crystal, experiment, functional, remark, result
Lu3Si5 on SiGe(110), -, r²SCAN with HSE06 band edges, -, n-type Schottky barrier 0.803 eV; p-type Schottky barrier 0.231 eV
GaP(100) with a Ni(100) overlayer, "Ni on GaP: Schottky barrier for electrons = 1.3 eV (300 K, n-type, chemically etched surface)", r²SCAN+rVV10 with HSE06 band edges, this method failed a lab check: a barrier's change between two metals on one substrate, n-type Schottky barrier 1.65 eV; p-type Schottky barrier 0.565 eV
β-AlIn0.25Ga0.75O3/β-Al0.25In0.5Ga1.25O3 heterostructure on a (010) β-Al0.5In0.5GaO3 substrate, -, a dielectric-dependent hybrid + SOC, this method failed a lab check: barrier for holes, band offset VBM(β-AlIn0.25Ga0.75O3) − VBM(β-Al0.25In0.5Ga1.25O3) -0.167 eV
NbSe2(0001) on a CaMg2As2(0001) substrate, -, r²SCAN+rVV10, this method failed a lab check: work of separation, work of separation per unit area 0.759 J m⁻²